Cd2 S3 Sn1 (space group P3̄m1), neutral interstitial argon atom, 24-atom simulation cell, with respect to the elemental phases by BLYP (remark: doubtful: it includes the strain energy of another functional's geometry) -> energy of formation 5.02 eV